crystal	symmetry	case	method	result
ScCdInO4	R3m	-	DFT-r2SCAN	electron effective mass 0.28 m_e
LiScAs2O7	C2	-1.2% uniaxial strain along [100]	DFT-PBEsol	volume 12.4 Å³/atom
CrMoN2	P63/mmc	+1.2% biaxial strain in the (0001) plane	LDA (VWN)	density of states within about 0.2 eV of the Fermi level 0.636 states/eV per atom
fresnoite (Ba2TiSi2O8)	-	+1.5% biaxial strain in the (001) plane	rigid-ion Morse (force field)	energy relative to the unstrained cell 4.737 meV/atom; mean in-plane stress, positive in tension 3.392 GPa